Formula & Symmetry & Case & Theory & Remark & Result \\
\hline
YbRuO3 & Pnma & - & r2SCAN & - & DOS near EF (about ±0.4 eV) 0.594 states/eV per atom; spin polarization near EF -93.10 %; maximum local spin moment 0.785 μB \\
ordered Ta0.5Nb0.5Si & R-3m & - & PET-MAD-S 1.6 (machine-learned potential) & - & bulk modulus K 154 GPa \\
Ru7Ga3 & C2/m & - & r2SCAN & - & bulk modulus K 254 GPa \\
HfI2S2 & P-1 & on the lattice of HfSe2I2 & HSE06+D3 & - & average nearest-neighbor distance 2.513 Å; mean first-shell distance at the S site 2.050 Å \\
C5HfV4 & R-3m & - & SevenNet-l3i5 (machine-learned potential) & - & bulk modulus K 291 GPa \\
CoHfMnPt & Pmmm & +1% biaxial strain in the (001) plane & PBEsol & - & magnetization M 0.9 μ_B/atom \\
Al3Co & P63/mmc & +0.75% uniaxial strain along [0001] & HSE12s & - & mean atomic volume 14 A^3/atom \\
ordered Sr2Zn0.5Cd0.5Si2OS6 & P-4 & +3% uniaxial strain along [100] & HSE06 & - & electron effective mass 0.36 m_0 \\
AsCaCu & I41md & - & SCAN & doubtful: it includes the strain energy of another functional's geometry & heat of formation -0.8 eV/atom \\
C2H7N3O2 & P-1 & at 2 GPa & HSE06+D3(BJ) & - & calculated band-gap energy 5.1 eV \\
ordered In0.5Al0.5BN2 & P3m1 & - & r2SCAN & doubtful & ε(0) 13 \\
Ag2HgBr2I2 & P1 & - & LDA & - & heat of formation -0.5 eV/atom \\